DFT-PBEsol run on tetragonal TiNbO₄ (I4̄m2), +1.5% [001] uniaxial strain finished: unit-cell parameter a = 3.886 Å, length of lattice vector c = 9.716 Å, density ρ = 4.636 g/cm³, mean nearest-neighbour distance = 1.985 Å, shortest bond length from Nb to its first coordination sphere = 1.985 Å, longest Nb–neighbour distance in the first coordination sphere = 2.018 Å
MACE-MPA-0 (machine-learned potential) run on cubic Sr₂AlBiO₆ (Fm3̄m), external pressure of 6 GPa finished: V/N = 12.6 Å³/atom